Calculated properties

Task: estimate the r²SCAN result for oxygen vacancy near the a-SiO2/a-InGaZnO4 interface (model 2) (3.2 Å into the a-InGaZnO4 from interface 1) (remark: one site in one model; one charge is only metastable; the glass itself may hold the carrier; the defect moves or rebonds away from this site; an unsure charge correction; a lower structure may be missing; the same calculation in HSE06 missed its lab check).
Answer: thermodynamic transition level ε(+2/0) relative to the valence band maximum of amorphous InGaZnO4 2.23 eV